{"compound": "CrI2", "space_group": "P21, monoclinic", "system": "uniaxial strain ∥ [100]: -1%", "method": "PBE+D3(BJ)", "longest Cr–neighbour distance in the first coordination sphere [angstrom]": 2.735, "strain averaged over the two transverse directions [%]": 0.286}